First-principles data

Si(111)-2×2 with adatoms plus rest atoms, clean, surface Si atom (bonded to 4 Si; 1.0 Å below the adsorbate-free surface's top heavy atom) beside reacted AlMe2Cl (split into CH3AlCl (on Si) and CH3 (on Si)), coverage 0.65 per nm² | r²SCAN ΔSCF on r²SCAN+rVV10 geometries (remark: its lab check passed, but had no case like this; the real surface's full reconstruction is left out; other products may be lower) | BE(Si 2p3/2) relative to E_vac of the surface prior to adsorption (single-line experimental calibration): 104.50 eV | Si 2p3/2 core-level shift with respect to the substrate line: 0.42 eV | Si 2p3/2 initial-state shift vs. the substrate line: 0.51 eV | final-state contribution to the Si 2p3/2 core-level shift relative to the substrate peak: -0.09 eV
HfO2(001) (monoclinic, clean surface), Si atom (in C3H9Si; bonded to 3 C, and to O of the surface) of reacted SiMe3(NHSiMe3) (split into C3H10NSi (on Hf) and C3H9Si (on O)), coverage 0.95 per nm² | HSE06 ΔSCF on r²SCAN+rVV10 geometries (remark: its lab check passed, but had no case like this; the surface is metastable, as it has a lower form; other products may be lower) | BE(Si 2p3/2) relative to E_vac of the surface prior to adsorption (single-line experimental calibration): 106.43 eV